r²SCAN ΔSCF on r²SCAN+rVV10 geometries run on clean Mo(110), surface Mo atom (bonded to 10 Mo, and to Cl and Si of the adsorbate; 0.1 Å above the adsorbate-free surface's top heavy atom; one of 2 alike) beside intact adsorbed SiCl2, adsorption density 0.89 nm⁻² (remark: its lab check passed, but had no case like this; at best metastable, as a reacted form is lower) finished: Mo 3d5/2 core-level binding energy relative to E_F (calibrated against one experimental peak) = 227.73 eV, ΔBE(Mo 3d5/2) vs. the substrate peak = -0.16 eV, Mo 3d5/2 BE shift from the substrate line (initial-state part only) = -0.04 eV, final-state component of the Mo 3d5/2 CLS (referenced to the substrate line) = -0.12 eV
r²SCAN+rVV10 run on fluorinated monoclinic HfO2(-111), with 18.3 F per nm², C atom (bonded to 3 H and C; 1.9 Å above the adsorbate-free surface's top heavy atom) of intact adsorbed ZnEt2, coverage 0.76 per nm² (remark: the surface is metastable, as it has a lower form; a bond of the surface opens) finished: bond length d(C-H) = 1.09 Å, r(C-C) = 1.53 Å
r²SCAN+rVV10 run on hydroxylated α-Al2O3(0001) surface with 15.3 nm⁻² of bridging OH, reaction O-Si(OEt)3* + H2O → O-Si(OH)(OEt)2* + EtOH (co-reactant's ligand exchange; following O-H* + Si(OEt)4 → O-Si(OEt)3* + EtOH; the grafted Si is bonded to one O of the surface), 1.37 nm² supercell finished: highest occupied orbital energy E_HOMO of the unreacted slab (vacuum level at zero) = -5.30 eV, pre-reaction slab LUMO (vs. vacuum) = -0.42 eV, surface-normal dipole of the simulation cell at the TS minus that of the surface before reaction (positive outwards) = -0.41 e Å
r²SCAN+rVV10 run on hydroxylated monoclinic ZrO2(-111), with 4.5 bridging OH per nm², surface Zr atom (bonded to 6 O, and to F of the adsorbate; 1.6 Å below the adsorbate-free surface's top heavy atom) beside intact adsorbed CHF3, coverage 0.75 per nm² finished: minimum bond distance r_min(Zr–O) = 1.99 Å, largest bonded Zr–O distance = 2.32 Å, Zr–F(ads) bond length = 2.58 Å
r2SCAN run on C in Fd-3m, monovacancy paired with an interstitial hydrogen atom (v_{C}–H_{i}), net magnetization 1 μB (q = 0), 2 μB (q = -1) (remark: may be a broken-symmetry spin state; such values missed their lab check) finished: FWHM at 0 K of the luminescence from electron capture by a centre of charge 0 = 0.21 eV, emission bandwidth at 0 K for hole capture by a center of charge -1 = 0.23 eV
rev-vdW-DF2 run on SiH3 on Si-terminated IrSi(011) (cell axes b < a < c) pre-covered with 15.3 Si/nm², surface cell area 1.57 nm² (remark: this method missed its lab check on clean surfaces; the layer is metastable) finished: formation energy with SiH4(g) and H2(g) as reference states = -0.93 eV
PBEsol on rescaled r²SCAN geometries run on Cu in Fm-3m, free-standing (110) slab, 1.14 nm thick,, thickness: 9 atomic layers, top-side adsorbate: ordered N at 5.5 atoms/nm², temperature: 300 K, transport direction: [1-10] (remark: not checked against measurements) finished: ballistic conductance per unit width for a Fermi level shift of -0.2 eV = 8.07 G₀/nm, ballistic conductance per unit width for a Fermi level shift of -0.1 eV = 8.94 G₀/nm, ballistic conductance per unit width for a Fermi level shift of +0.1 eV = 8.68 G₀/nm, ballistic conductance per unit width for a Fermi level shift of +0.2 eV = 8.01 G₀/nm
PBEsol on HSE06 geometries run on cubic Y2O3, germanium dopant on an yttrium site paired with a nitrogen dopant on an oxygen site (GeY–NO), charge -1, spin 1/2, on the Y site with 6 O at a mean 2.28 Å, about C1 symmetry, nucleus: Ge with 1 N at 1.82 Å and 2 O at 1.91 to 1.95 Å, part of the defect and with the most spin (remark: this charge is never the stable one; the isotropic part lacks core polarization) finished: isotropic component of the germanium-73 hyperfine tensor = -640 MHz, b(⁷³Ge) (hyperfine tensor with A∥ = a + 2b) = -15.2 MHz
PBEsol on HSE06 geometries run on α-quartz SiO2, cadmium dopant on a silicon site (CdSi), charge -1, spin 1/2, about C1 symmetry, nucleus: Si with 4 O at 1.60 to 1.62 Å, 3.51 Å from the atom with the most spin (remark: the isotropic part lacks core polarization) finished: isotropic hyperfine constant a(²⁹Si) = 2.01 MHz, ²⁹Si anisotropic HFCC A_aniso (A∥ = A_iso + 2A_aniso) = -0.35 MHz
HSE06 run on rutile GeO2 in P42/mnm, Ag on Ge's site, charge -1, spin 1, about D2h symmetry, nucleus: Ge with 6 O at 1.82 to 1.93 Å, 2.91 Å from the atom with the most spin, mean of 2 alike (remark: the isotropic part lacks core polarization) finished: isotropic component of the germanium-73 hyperfine tensor = 5.25 MHz, b(⁷³Ge) (hyperfine tensor with A∥ = a + 2b) = -0.06 MHz
G0W0@ωB97X-D3(BJ)//ωB97X-D3(BJ) run on gaseous MnS, name: manganese monosulfide (remark: not checked against measurements) finished: IE of occupied level 1, numbered from the top with degenerate levels merged = 8.1 eV, IE of occupied level 2, numbered from the top with degenerate levels merged = 8.4 eV, IE of occupied level 3, numbered from the top with degenerate levels merged = 9.3 eV, IE of occupied level 4, numbered from the top with degenerate levels merged = 9.7 eV, IE of occupied level 5, numbered from the top with degenerate levels merged = 12.4 eV, IE of occupied level 6, numbered from the top with degenerate levels merged = 12.6 eV
r²SCAN+rVV10 + harmonic transition-state theory on rescaled rev-vdW-DF2 geometries and vibrations run on inward migration of N at the mixed Si/Ti-terminated (131) surface of C54-TiSi2, a < b < c convention, 1.4 N nm⁻², incorporation from the most stable surface site into the most stable subsurface site at depth ≤ 2.15 Å (remark: not checked against measurements) finished: log₁₀(k/s⁻¹) at 200 °C = -2.7, log₁₀(k/s⁻¹) at 300 °C = 0.0, log₁₀(k/s⁻¹) at 400 °C = 2.0
r²SCAN with HSE06 band edges run on InAl3P4 in P-43m, antimony dopant on a phosphorus site (SbP), ordered alloy, at the chemical-potential limit that minimizes the defect formation energy, μ_Sb = 0 eV and μ_P = -0.26 eV referenced to the elements (remark: the defect may not keep this charge in a larger cell; not checked against measurements) finished: charge-state +2 formation energy (E_F at the VB maximum) = 1.30 eV
harmonic transition-state theory on r²SCAN+rVV10//rev-vdW-DF2 run on the reaction CH3CH2CH* → CH3CH2C* + H* on Si-terminated HfSi(210) (axes b < c < a) (remark: the same calculation in rev-vdW-DF2 missed its lab check on barriers) finished: log10 k_fwd (s⁻¹) at 200 °C = 2.1, log10 k_fwd (s⁻¹) at 300 °C = 4.1, log10 k_fwd (s⁻¹) at 400 °C = 5.5, log10(k_rev/s⁻¹) at 300 °C, per site at unit coverages = 6.6
PBEsol on r²SCAN geometries run on HfC in Fm-3m, rhenium diffusion via vacancies, replacing hafnium, with a hafnium-site vacancy as its partner (remark: not checked against measurements) finished: solute–vacancy binding energy (positive = attractive) = 1.08 eV
optB88-vdW on rev-vdW-DF2 geometries run on clean Al(111), ordered monolayer of the alcohol C4H10O (R-OH → RO* + ½ H2, R = butyl), 4.15 × 10¹⁴ molecules/cm², 2 per cell (remark: not checked against measurements; noisy by about 0.05 eV) finished: substrate workfunction (WF) before SAM deposition = 4.21 eV
r2SCAN run on a-Ga-Zn-O (cation ratio Ga:Zn = 5:1), Zn atom (bonded to 4 O; 3.81 Å from the defect) at an O vacancy (charge +2; the missing O was bonded to 3 Ga and 1 Zn; nearest metals Ga at 1.9 Å, Ga at 2.3 Å, Zn at 2.5 Å, Ga at 2.8 Å and Ga at 3.0 Å) (remark: not checked against measurements; a learned potential made the glass; includes a lasting rearrangement of the glass; without the cell's charged background, about 0.2 eV higher per unit of positive charge; with the core hole its sign may differ) finished: initial-state chemical shift of the Zn 1s binding energy from its mean in the defect-free film = -0.06 eV, initial-state Zn 1s core-level binding energy shift relative to the same atom in the defect-free structure = -0.21 eV
transition-state theory on HSE06-D3(BJ)//r²SCAN+rVV10 run on clean InN(0001)-2×2 with In adatoms, reaction CH4(g) → CH3* + H* (dissociative adsorption; CH3 goes to the In rest atom and H to the In adatom) at an adatom and the nearest rest atom (bare In and bare In), 1.30 nm² cell (remark: r2SCAN+rVV10 missed its lab check on barriers; its electronic state is in doubt; the path was followed in a higher electronic state; the surface has already gained unpaired spins) finished: log10 of the rate constant in s⁻¹ from the adsorbed state at 400 °C = -0.8, log10 of the rate constant in s⁻¹ from the adsorbed state at 550 °C = 1.4, log10 of the rate constant in s⁻¹ from the adsorbed state at 700 °C = 3.0
r²SCAN on HSE06 geometries run on MgO in Fm-3m, scandium dopant on a magnesium site paired with a missing oxygen atom (ScMg–VO), charge 0, spin 1/2, about C2v symmetry, nucleus: Mg with 5 O at 2.07 to 2.13 Å, 2.94 Å from the atom with the most spin, mean of 2 alike (remark: the isotropic part lacks core polarization) finished: isotropic hyperfine constant a(²⁵Mg) = 3.42 MHz, anisotropic ²⁵Mg hyperfine coupling constant b (A∥ = a + 2b) = 0.28 MHz
DLPNO-CCSD(T)/CBS//B3LYP-D4 plus ωB97M-V/SMD solvation run on aqueous-phase reaction between HF and GeF(OH)2(GeH3) forming GeH4 and GeF2(OH)2, 1 M in pure H2O, no dissociation, no explicit solvent waters (remark: checked against only a few measurements; the continuum hydrates HF too weakly) finished: Gibbs free energy of reaction at 25 °C = -9.3 kJ mol⁻¹
harmonic transition-state theory on optB88-vdW//rev-vdW-DF2 run on the reaction Ru(acac)2(CO)2* → Ru(acac)(CO)2* + acac* on Al-terminated RuAl(100) precovered with 1.9 CH3CH(CH2)CH3 per nm², 1.61 nm² cell, acac: acetylacetonate (remark: the same calculation in rev-vdW-DF2 missed its lab check on clean surfaces' barriers; any barrier to entering the layer is left out; may be too fast, as any rise to the separated fragments isn't counted) finished: log₁₀ of the reaction probability per gas-surface collision at 300 °C, without blocking by the layer = 0.0
PBEsol run on W monomer on Ta(110) with a quarter of the first-layer atoms replaced by Mg (remark: not checked against measurements; the adatom is metastable, as it's lower once it enters or rearranges the surface; the added element's arrangement is assumed) finished: ΔE_hop, easy direction = 1.841 eV, E_a (exchange mechanism, adatom with surface atom) = 0.894 eV
harmonic transition-state theory on rev-vdW-DF2 run on reaction Ru(EtCp)(dmpd)* + O* → Ru(CH3C(CH)CHC(CH2)CH3)(EtCp)* + OH* on Ru(10-15) precovered with 5.9 O per nm², 1.69 nm² cell, dmpd: 2,4-dimethylpentadienyl (remark: this method missed its lab check on clean surfaces' barriers; the layer rearranges into a higher form than its reference, and a lower one may exist; the barrier may be far too high, as the path may not begin at the reactant's lowest pose; the search may have missed a lower arrangement of the layer; may be too fast, as any rise to the separated fragments isn't counted) finished: log10 of the site-normalized forward rate constant in s⁻¹ at unit coverages, 200 °C = -7.3, log10 of the site-normalized forward rate constant in s⁻¹ at unit coverages, 300 °C = -3.7, log10 of the site-normalized forward rate constant in s⁻¹ at unit coverages, 400 °C = -1.3
rev-vdW-DF2 run on the reaction Cu(hfac)(cod)* → Cu(CF3C(O)CC(CF3)O)(cod)* + H* on Al-terminated θ-CuAl2(001) precovered with 13.7 H per nm², 1.83 nm² cell, cod: 1,5-cyclooctadiene, hfac: hexafluoroacetylacetonate (remark: this method missed its lab check on clean surfaces' barriers; the surface itself rearranges; the layer rearranges into a higher form than its reference, and a lower one may exist; an adsorbed state may be short-lived; it may split as it lands; may include a further rebuilding of the surface) finished: activation barrier relative to the adsorbed reactant = 2.99 eV